Calculated properties

DFT-PBEsol predicts that a neutral native Sn interstitial in Sn3Ge2SiN8 (space group Pm, No. 6) (28-atom cell, μi = μi(pure element)) has a defect formation enthalpy ΔHf of 2.16 eV.
DFT-r2SCAN gives the neutral Zn vacancy in β-Zn2BaAs2 (space group I4/mmm, No. 139) (25-atom cell, μi = μi(pure element)) (remark: doubtful: it includes the strain energy of another functional's geometry) a defect formation enthalpy ΔHf of 1.43 eV.
DFT-r2SCAN predicts that a neutral Sc vacancy (site 2 of 2) in Sc2Zn2InGaO8 (space group Cm) (28-atom cell, from the pure elements) (remark: doubtful: it includes the strain energy of another functional's geometry) has a defect formation enthalpy ΔHf of 12.27 eV.
MACE-MPA-0 (machine-learned potential) predicts that the neutral Ga vacancy in A15 GaMo3 (space group Pm-3n, No. 223) (Mo-rich case, periodic cell with 32 atoms) has a defect formation enthalpy ΔHf of 2.22 eV.
PET-OMat-S (machine-learned potential) predicts that a neutral Te antisite on the Ga site (site 2 of 4) in Ga4TeSe2S (space group P3m1, No. 156) (32-atom cell, μi = μi(pure element)) (remark: doubtful: it includes the strain energy of another functional's geometry) has a defect formation enthalpy ΔHf of 2.56 eV.
DFT (LDA) predicts that the neutral O vacancy (next to 2 Nb and 2 Ta) in Nb2TaBaO6 (space group Amm2, No. 38) (30-atom cell, μi = μi(pure element)) has a defect formation enthalpy ΔHf of 5.51 eV.
DFT-PBEsol gives a neutral Cd vacancy in ZnCdSe2 (space group R3m) (28-atom cell, from the pure elements) a defect formation enthalpy ΔHf of 2.94 eV.
DFT-PBE predicts that the neutral H vacancy in alpha-CsHF2 (space group I4/mcm, No. 140) (32-atom cell, μi = μi(pure element)) has a defect formation enthalpy ΔHf of 3.56 eV.
DFT (LDA) predicts that a neutral Sb antisite on the As site in Ga3PAsSb (space group P3m1, No. 156) (24-atom cell, μi = μi(pure element)) has a defect formation enthalpy ΔHf of 0.54 eV.
DFT-PBE gives the neutral O vacancy (2-fold site) in Rb3As5O9 (space group P31m, No. 157) (34-atom cell, μi = μi(pure element)) (remark: doubtful: it includes the strain energy of another functional's geometry) a defect formation enthalpy ΔHf of 3.36 eV.
DFT-r2SCAN gives the neutral Si vacancy in Ru4GeSi3 (space group R3, No. 146) (32-atom cell, μi = μi(pure element)) a defect formation enthalpy ΔHf of 2.96 eV.
PBE+D4 gives a neutral Te antisite on the Hg site (site 2 of 2) in Hg3Cd3Se2STe3 (space group Cm, No. 8) (36-atom cell, μi = μi(pure element)) (remark: doubtful: it includes the strain energy of another functional's geometry) a defect formation enthalpy ΔHf of 1.78 eV.
DFT-PBE gives a neutral Ir vacancy in IrCo3GeSi3 (space group R3) (32-atom cell, from the pure elements) a defect formation enthalpy ΔHf of 1.44 eV.
PET-OMat-S (machine-learned potential) gives the neutral Ge vacancy (site 4 of 5) in Ge5Si11 (space group Pm, No. 6) (Si-rich case, periodic cell with 32 atoms) a defect formation enthalpy ΔHf of 3.40 eV.
DFT-r2SCAN predicts that the neutral Ba vacancy in CaBa3 (space group P63/mmc, No. 194) (Ca-rich case, periodic cell with 24 atoms) has a defect formation enthalpy ΔHf of 1.13 eV.
DFT-r2SCAN gives a neutral Ga antisite on the In site (site 2 of 2) in GaAlIn2S6 (space group R3, No. 146) (30-atom cell, μi = μi(pure element)) (remark: doubtful: it includes the strain energy of another functional's geometry) a defect formation enthalpy ΔHf of 0.41 eV.
PET-MAD-S 1.6 (machine-learned potential) predicts that the neutral Sb vacancy (site 3 of 3) in AlGa3AsSb3 (space group R3m, No. 160) (-1.5% biaxial strain in the (0001) plane of the ordered structure, 32-atom supercell, referenced to the pure elements) has a defect formation enthalpy ΔHf of 3.27 eV.
DFT-PBE predicts that the neutral Se vacancy in Mn2TeSe (space group R-3m, No. 166) (28-atom cell, μi = μi(pure element)) (remark: doubtful: it includes the strain energy of another functional's geometry) has a defect formation enthalpy ΔHf of 2.91 eV.
DFT-PBEsol gives a neutral Ge-on-Sn antisite (site 1 of 2) in SnGeSiN4 (space group Pm) (28-atom cell, from the pure elements) a defect formation enthalpy ΔHf of -1.47 eV.
MACE-MPA-0+D3(BJ) (machine-learned potential) gives the neutral Si vacancy in beta-cristobalite SiO2 (space group I-42d, No. 122) (O-rich case, periodic cell with 24 atoms) a defect formation enthalpy ΔHf of 7.03 eV.
DFT (LDA) predicts that a neutral Mo antisite on the Te site in MoWSe2Te2 (space group P-6m2, No. 187) (24-atom cell, μi = μi(pure element)) (remark: doubtful: it includes the strain energy of another functional's geometry) has a defect formation enthalpy ΔHf of 4.38 eV.
DFT-PBE predicts that a neutral Cd antisite on the Be site (site 1 of 2) in Be2Cd2S3Te (space group P3m1, No. 156) (32-atom cell, μi = μi(pure element)) has a defect formation enthalpy ΔHf of 0.12 eV.
PET-OMat-S+D3(BJ) (machine-learned potential) predicts that the neutral Te vacancy in Cu3TeS3Cl (space group R3m, No. 160) (32-atom cell, μi = μi(pure element)) has a defect formation enthalpy ΔHf of 1.87 eV.
DFT-PBE gives the neutral Se vacancy in Pb2SSe (space group R-3m, No. 166) (28-atom cell, μi = μi(pure element)) (remark: doubtful) a defect formation enthalpy ΔHf of 2.22 eV.
DFT-PBE predicts that a neutral Al antisite on the Fe site (site 1 of 2) in AlFe2BiO6 (space group R3, No. 146) (40-atom cell, μi = μi(pure element)) has a defect formation enthalpy ΔHf of -4.13 eV.
DFT-PBEsol gives the neutral O vacancy (site 6 of 6) in YLa3O6 (space group P3m1, No. 156) (30-atom cell, μi = μi(pure element)) a defect formation enthalpy ΔHf of 6.30 eV.
DFT-PBE predicts that a neutral native B interstitial in Co21Fe2B6 (space group Fm-3m, No. 225) (29-atom cell, μi = μi(pure element)) has a defect formation enthalpy ΔHf of -0.15 eV.
MACE-MPA-0 (machine-learned potential) predicts that the neutral Zr vacancy in Zr3HfN4 (space group Pm-3m, No. 221) (32-atom cell, μi = μi(pure element)) has a defect formation enthalpy ΔHf of 2.69 eV.
MACE-MPA-0+D3(BJ) (machine-learned potential) predicts that the neutral Se vacancy in beta-InSe (In-rich case, periodic cell with 32 atoms) has a defect formation enthalpy ΔHf of 1.45 eV.
vdW-DF-C09 gives the neutral Si vacancy (site 1 of 5) in SnSi5 (space group P-3m1, No. 164) (Si-rich case, periodic cell with 36 atoms) (remark: doubtful: it includes the strain energy of another functional's geometry) a defect formation enthalpy ΔHf of 2.64 eV.
MACE-MPA-0 (machine-learned potential) predicts that the neutral Zn vacancy in ZnMgO2 (space group R-3m, No. 166) (-1.6% biaxial strain in the (0001) plane (cubic {111}), 28-atom supercell, referenced to the pure elements) has a defect formation enthalpy ΔHf of 3.61 eV.
DFT-PBEsol gives a neutral Sr vacancy in Sr2LaRuO6 (space group R-3) (30-atom cell, from the pure elements) (remark: not the ground state) a defect formation enthalpy ΔHf of 6.50 eV.